Computed values

Crystal	Space group	Theory	Remark	Alloy formation enthalpy from the Cmmm parent compounds Sc2PSbO8 and Sc2PAsO8 [meV per atom]
Sc4P2SbAsO16	Immm	LDA	doubtful: it includes the strain energy of another functional's geometry	3.480